{"formula": "MgSc4Ir2", "sg": "R-3m", "xc": "optB86b-vdW", "remark": "doubtful: it includes the strain energy of another functional's geometry", "formation energy [eV/atom]": -0.66}
{"formula": "Ca3Fe2O5Br2", "sg": "I4/mmm", "case": "same cell size and shape as Ca3Fe2O5Cl2", "xc": "PBEsol+DMFT", "largest lasting moment of a d shell in the paramagnet [μB]": 4.586, "largest instantaneous moment of a d shell [μB]": 4.623}
{"formula": "Be3HgS4", "sg": "P-43m", "xc": "HSE06", "calculated band gap [eV]": 3.43}
{"formula": "Ta4AuC2As", "sg": "P-6m2", "case": "-1.6% biaxial strain in the (0001) plane", "xc": "TM", "density of states within about 0.2 eV of the Fermi level [states/eV per atom]": 0.408, "energy relative to the unstrained cell [meV/atom]": 5.483, "mean in-plane stress, positive in tension [GPa]": -4.046}
{"formula": "In4AlP2Sb3", "sg": "Imm2", "xc": "LAK", "mean electron effective mass [m_e]": 0.07}
{"formula": "Mg2Ir2Ga3", "sg": "C2/m", "case": "+2.4% biaxial strain in the (001) plane", "xc": "PBEsol", "density of states within about 0.2 eV of the Fermi level [states/eV per atom]": 0.399, "mean in-plane stress, positive in tension [GPa]": 3.062}
{"formula": "C4H9NO4Se", "sg": "Pc", "case": "at a pressure of 1.5 GPa", "xc": "HSE06+D3(BJ)", "remark": "doubtful", "mean electron effective mass [m_e]": 1.83}
{"formula": "AlB4N5", "sg": "Imm2", "xc": "r2SCAN", "volume [Å³/atom]": 6.7}
{"formula": "Nb4Ru5Pt", "sg": "C2/m", "xc": "HSE06", "formation energy [eV/atom]": -0.47}
{"formula": "Heusler AuAgZn2", "xc": "PBEsol", "density of states within about 0.2 eV of the Fermi level [states/eV per atom]": 0.237, "mean Fermi velocity [10⁵ m/s]": 14.29, "shear modulus (Hill average) [GPa]": 26.02, "Young's modulus (Hill average) [GPa]": 73.13, "elastic constant C11 [GPa]": 135.7, "elastic constant C12 [GPa]": 125.1}
{"formula": "KInI3", "sg": "R3", "xc": "PBEsol", "formation energy [eV/atom]": -1.05}
{"formula": "BaFeSeO6", "sg": "C2", "case": "up-down-up-down spin configuration", "xc": "HSE06", "calculated band gap [eV]": 3.35}
{"formula": "Cd2Al2Te5", "sg": "P-3m1", "xc": "HSE06+D3(BJ)", "calculated band gap [eV]": 0.64}
{"formula": "bismuthyl fluoride", "sg": "R-3m", "case": "[1-100], [0001] shear strain component = +1.5%", "xc": "HSE06+BSE", "binding energy of the lowest direct exciton [eV]": 0.421, "refractive index at 589 nm with excitons": 2.341, "measured": "unstrained BiOF (zavaritskite, P4/nmm): refractive index 2.213 (at 589 nm)"}
{"formula": "Zn2Hg2SSe2Te", "sg": "Amm2", "xc": "r2SCAN", "volume [Å³/atom]": 26.6}
{"formula": "Zr6FeGaSn", "sg": "P-6", "case": "-2% biaxial strain in the (0001) plane", "xc": "r2SCAN", "volume [Å³/atom]": 20.3}